According to r2SCAN+rVV10, the reaction [C2H3O2]* + MoO2Cl2 → Cl* + [C2H3O2]MoO2Cl* at a full inhibitor layer of acetic acid (bound by AcOH → C2H3O2* + ½ H2; 6.8 per nm²) on bare Co(0001) (1.47 nm² cell) (remark: not checked against measurements) has a reaction energy (from the separated reactants to the adsorbed products) of -0.50 eV. According to rev-vdW-DF2, Ir(CH2CHCH2)(CO)* dissociation into Ir(CH2CHCH2)* and CO* on Ir(111) (remark: this method puts whole depositions too far uphill) has a reaction energy (each species adsorbed separately) of -0.16 eV. According to r2SCAN+rVV10//rev-vdW-DF2, loss of one H atom from adsorbed CH3OH to the surface, forming CH2OH* and H*, on Si-terminated MoSi2(112) in the tetragonal phase (remark: not checked against measurements) has a reaction energy (each species adsorbed separately) of -0.40 eV. According to rev-vdW-DF2//r2SCAN+rVV10, the reaction N-H* + Hf(NO3)4 → N-Hf(NO3)3* + HNO3 at a full inhibitor layer of acetic acid (bound by AcOH + NH2* → C2H3O2* + NH3; 4.3 per nm²) on amorphous Si3N4 with 4.3×10¹⁴ cm⁻² NH2 and 4.3×10¹⁴ cm⁻² NH (1.16 nm² cell) (remark: not checked against measurements; its edge-sharing tetrahedra may be unusually reactive; one patch of a glass that a learned potential made; the slab has a lower form) has a reaction energy (from the separated reactants to the adsorbed products) of 0.82 eV and a reaction energy (from the separated reactants to the separated products) of 0.79 eV. At the RPBE//rev-vdW-DF2 level, the reaction Mo(PhEt)2* → Mo(PhEt)* + PhEt* on Mo(321) (PhEt: ethylbenzene) (remark: this method puts whole depositions too far uphill) shows a reaction energy (each species adsorbed separately) of -0.09 eV. At the HSE06-D3(BJ)//r2SCAN+rVV10 level, the reaction [CH3O3S]* + Ru(EtCp)2 → EtCp* + [CH3O3S]Ru(EtCp) (Ru(EtCp)2 = bis(ethylcyclopentadienyl)ruthenium) at a full inhibitor layer of methanesulfonic acid (bound by MeSO3H + OH* → CH3SO3* + H2O; 3.4 per nm²), less one molecule per cell, on a-SiO2 (4.1 OH/nm²) (1.45 nm² cell) (remark: not checked against measurements; one patch of a glass that a learned potential made; the slab has a lower form) shows a reaction energy (from the separated reactants to the adsorbed products) of 2.28 eV and a reaction energy (from the separated reactants to the separated products) of 2.83 eV. At the optB88-vdW//rev-vdW-DF2 level, CH3CO* → CH3* + CO* over Ni-terminated δ-Ni2Si (100) (b < a < c) (remark: not checked against measurements) shows a reaction energy (each species adsorbed separately) of -0.43 eV. According to r2SCAN+rVV10//rev-vdW-DF2, TiCl4* → TiCl3* + Cl* on Si-terminated TiSi(210) (b < c < a) (remark: this method puts whole depositions too far uphill) has a reaction energy (each species adsorbed separately) of -0.16 eV. According to rev-vdW-DF2, the reaction Ti(CH3CH(CH2)CH3)Br3* + H* → TiBr3* + CH3CH(CH3)CH3* on Al-terminated Al3Ti(110) (remark: this method puts whole depositions too far uphill; the program warned about an electronic state) has a reaction energy (each species adsorbed separately) of -0.42 eV. At the RPBE//r2SCAN+rVV10 level, the etch step (*Si)GeBr3 → *SiBr + GeBr2(g) (GeBr2 leaving) on Si(111), with one H on each top Si atom (1.15 nm² cell) (remark: not checked against measurements) shows a reaction energy (to the adsorbed products, before desorption) of -0.08 eV. According to rev-vdW-DF2, Rh(CO)2* dissociation into Rh(CO)* and CO* on Rh(111) (remark: this method puts whole depositions too far uphill) has a reaction energy (each species adsorbed separately) of 0.16 eV. At the optB88-vdW//rev-vdW-DF2 level, the decomposition of surface-bound CHCHCHO to surface-bound CHCHCO and hydrogen adatom on Cu(111) (remark: not checked against measurements) shows a reaction energy (each species adsorbed separately) of 0.56 eV. According to rev-vdW-DF2, c-[C(C(CH2)(CH3))CHCHC(CH2)CHCH]* → c-[C(C(CH)(CH3))CHCHC(CH2)CHCH]* + H* on Ru(0001) (remark: not checked against measurements) has a reaction energy (each species adsorbed separately) of -0.22 eV. According to RPBE//rev-vdW-DF2, the reaction CH3CH2CH2* → CH3CH2CH* + H* on Mo/N-terminated β-Mo2N(001) (remark: not checked against measurements) has a reaction energy (each species adsorbed separately) of 0.18 eV. According to rev-vdW-DF2, dissociation of adsorbed Ti(CH3)Cl3 into Ti(CH3)Cl2* and Cl* on Si-terminated C54 TiSi2(111) (remark: this method puts whole depositions too far uphill; a pose that displaces a surface atom is lower) has a reaction energy (each species adsorbed separately) of 0.23 eV. At the RPBE//rev-vdW-DF2 level, the loss of one H atom from adsorbed CH3CHNCH3 to the Al/Ir-terminated IrAl(110) surface, leaving CH3CNCH3* and H* (remark: not checked against measurements) shows a reaction energy (each species adsorbed separately) of -0.63 eV. According to optB88-vdW//rev-vdW-DF2, the reaction IrH(PF3)* → Ir(PF3)* + H* on Si-terminated IrSi(011) (axes b < a < c) (remark: this method puts whole depositions too far uphill) has a reaction energy (each species adsorbed separately) of 0.38 eV. At the optB88-vdW//rev-vdW-DF2 level, dissociation of adsorbed SiBr2I into SiBrI* and Br* on Si-terminated Mo3Si(110) (remark: not checked against measurements) shows a reaction energy (each species adsorbed separately) of 0.10 eV. According to rev-vdW-DF2 on r2SCAN+rVV10 geometries, the reaction Al-O + HF → Al-F + H-O of one molecule with one Al-O bond in amorphous-phase HfAl2O5 (mean over 3 typical bonds) (remark: the same calculation in r2SCAN+rVV10 missed its lab check on reaction energies; a learned potential made the glass; the search is unsure in glasses with a metal; many such bonds gave no path; at some sites the attacked bond doesn't fully break) has a reaction energy (from the free gas and the empty glass, negative if favourable) of -0.02 eV. According to rev-vdW-DF2, the loss of one O atom from adsorbed CH3CO to the Al/Rh-terminated RhAl(110) surface, leaving CH3C* and O* (remark: not checked against measurements) has a reaction energy (each species adsorbed separately) of 0.08 eV. At the optB88-vdW//rev-vdW-DF2 level, Ti(CH3)(NH3)Cl3* → Ti(CH3)Cl3* + NH3* on N/Ti-terminated TiN(100) (remark: this method puts whole depositions too far uphill) shows a reaction energy (each species adsorbed separately) of 0.00 eV. At the RPBE//rev-vdW-DF2 level, the reaction Co(CH3N(CH3)CH2CHN(CH3)CH3)* → Co* + CH3N(CH3)CH2CHN(CH3)CH3* on Si-terminated CoSi2(111) (remark: this method puts whole depositions too far uphill) shows a reaction energy (each species adsorbed separately) of 0.51 eV. At the optB88-vdW//rev-vdW-DF2 level, the reaction SiClF* → SiCl* + F* on Co/Si-terminated CoSi(100) (remark: not checked against measurements) shows a reaction energy (each species adsorbed separately) of 0.21 eV. According to rev-vdW-DF2, the decomposition of surface-bound CH3C(CH2)CH3 to surface-bound CH3C(CH2)CH2 and hydrogen adatom on W(110) (remark: not checked against measurements) has a reaction energy (each species adsorbed separately) of -0.90 eV. At the optB88-vdW//r2SCAN+rVV10 level, the reaction HfCl4 → HfCl3* + Cl* at a full inhibitor layer of aniline (bound by aniline + OH* → C6H6N* + H2O; 3.6 per nm²) on wz-CoO(0001) with 5.7 bridging OH nm⁻², as a model of the native oxide on cobalt (1.40 nm² cell) (remark: not checked against measurements; other bonds change too; this method nearly closes the oxide's gap) shows a reaction energy (from the separated reactants to the adsorbed products) of -2.98 eV. At the RPBE//rev-vdW-DF2 level, the dissociation of cyclo[C(CH3)CH2CH2CH2CH]* into cyclo[C(CH3)CH2CH2CHCH]* and H* on Sc/Si-terminated ScSi(010) (c < a < b setting) (remark: not checked against measurements; the program warned about an electronic state) shows a reaction energy (each species adsorbed separately) of -0.14 eV. According to PBE0-D3(BJ) on r2SCAN+rVV10 geometries, the reaction Si-OH + H2O → Si-OH + H2O of one molecule with one Si-OH bond in Si36O75H6 model of amorphous SiO2 with a 1:6 OH-to-Si ratio (at one 1.62 Å bond picked for a low product, with the attacked Si bonded to 4 O, and the leaving O to 1 H and 1 Si at an angle of 116° to the bond) (remark: the same calculation in r2SCAN+rVV10 missed its lab check on reaction energies; the glass is a bond-switching model; an exchange, so it measures only a rearrangement of the glass) has a reaction energy (from the free gas and the empty glass, with the by-product removed to the gas, negative if favourable) of -0.06 eV. According to rev-vdW-DF2, the reaction cyclo[CH(SiCl3)CHCHCHCH]* → cyclo[CH(SiCl2)CHCHCHCH]* + Cl* on Ni/Si-terminated NiSi(111) (remark: not checked against measurements) has a reaction energy (each species adsorbed separately) of -1.17 eV. At the r2SCAN+rVV10//rev-vdW-DF2 level, the reaction Ta((CH3)3CN)(N(CH3)2)3* + H* → Ta((CH3)3CN)(N(CH3)2)2* + HN(CH3)2* on Al-terminated Al3Ta(110) (remark: this method puts whole depositions too far uphill) shows a reaction energy (each species adsorbed separately) of -0.68 eV. According to rev-vdW-DF2//r2SCAN+rVV10, the reaction Ru(EtCp)(NC4H4) → RuC11H13N(H)* (in which the surface's O-H bond parts, with what it took from the surface in brackets; Ru(EtCp)(NC4H4) = (ethylcyclopentadienyl)(pyrrolyl)ruthenium) on a-WO3 with 4.1 OH/nm² (W native oxide model) (1.46 nm² cell) (remark: not checked against measurements; one patch of a glass that a learned potential made) has a reaction energy (from the separated reactants to the adsorbed products) of -1.41 eV. At the r2SCAN+rVV10//rev-vdW-DF2 level, the decomposition of surface-bound CH3NH to surface-bound CH3N and hydrogen adatom on Ni(111) (remark: not checked against measurements) shows a reaction energy (each species adsorbed separately) of -0.48 eV. At the rev-vdW-DF2 level, cyclo[C(CH2)CHCHCHCH]* + * → cyclo[C(CH2)CCHCHCH]* + H* over Pt(111) (remark: not checked against measurements) shows a reaction energy (each species adsorbed separately) of 0.83 eV.